Calculated properties

| compound | case | theory | remark | result |
|---|---|---|---|---|
| α-quartz SiO2(0001) with 9.7 geminal silanols per nm² | etch step (*O)2SiF2 + HF(g) → (*O)SiF3 + *OH (HF breaking the Si-O back bond, with a neighbouring group of the surface as the proton's relay), 1.44 nm² cell | r²SCAN+rVV10 | this method missed its lab check on barriers; a higher saddle may lie on the way; the saddle covers only a later part of the step | E(TS) − E(adsorbed state) 1.16 eV |
| β-Si3N4(0001) with 6.0 Si-H and 6.0 NH per nm² | etch step (*N)2(*NH)SiH + HCl(g) → (*N)(*NH)SiHCl + *NH (HCl breaking the Si-N back bond (to *N)), 1.50 nm² cell | RPBE//r²SCAN+rVV10 | r2SCAN+rVV10 missed its lab check on barriers | E_act (adsorbed reactants → TS) 1.50 eV; transition-state energy minus the sum of the isolated reactant energies 1.45 eV; reverse barrier 0.18 eV |
| Ge(111), with one H on each top Ge atom | etch step (*Ge)3GeBr + HBr(g) → (*Ge)2GeBr2 + *GeH (HBr breaking the Ge-Ge back bond), 1.25 nm² cell | HSE06-D3(BJ)//r²SCAN+rVV10 | r2SCAN+rVV10 missed its lab check on barriers | E_act (adsorbed reactants → TS) 2.03 eV; transition-state energy minus the sum of the isolated reactant energies 1.74 eV; reverse barrier 1.29 eV |